r2SCAN meta-GGA predicts that a neutral C-on-Si antisite (site 9 of 9) in GeSi9C4 [Cm] (42-atom cell, from the pure elements) has an energy of formation of 0.80 eV.

HSE06@PBE gives a 2D form of BiSbTe<sub>3</sub> [P2/m] (1 layer) an E<sub>vac</sub> − E<sub>VBM</sub> of 5.25 eV.

HSE06@PBE gives the (010) surface of SiO2 [Cc] (4.3 Å film) a CBM depth below vacuum of 2.27 eV. In experiments on SiO2 (phase not stated), the electron affinity is 0.9 eV.

r2SCAN meta-GGA gives a neutral Zn monovacancy in ordered Mg<sub>0.5</sub>Zn<sub>0.5</sub>O [R-3m] (52-atom cell) (remark: doubtful) a net μ<sub>spin</sub> per cell of 1.993 Bohr magnetons.